First-principles data

| crystal | symmetry | functional | result |
|---|---|---|---|
| Ag3Ni4W | I4/mmm, No. 139 | DFT-PBEsol | C33 215.8 GPa; C44 101.2 GPa; isotropic Poisson ratio (VRH) 0.330; aggregate compressional wave velocity V_P 4.894 km/s; transverse elastic wave velocity in the polycrystal 2.466 km/s; Debye temperature (elastic) 347.4 K |
| LiYO2 | P4/nmm | DFT-PBEsol | C33 241.5 GPa; C44 2.28 GPa; isotropic Poisson ratio (VRH) 0.394 |
| Pb2SnS3 | P-3m1, No. 164 | DFT-r2SCAN | C33 86.10 GPa; C44 48.02 GPa; isotropic Poisson ratio (VRH) 0.262; aggregate compressional wave velocity V_P 3.891 km/s; transverse elastic wave velocity in the polycrystal 2.211 km/s; Debye temperature (elastic) 247.1 K |
| Al3Sc9SO2 | P-3m1, No. 164 | DFT-HSE06 | C33 178.3 GPa; C44 68.66 GPa; isotropic Poisson ratio (VRH) 0.239; aggregate compressional wave velocity V_P 7.401 km/s; transverse elastic wave velocity in the polycrystal 4.332 km/s; Debye temperature (elastic) 544.4 K |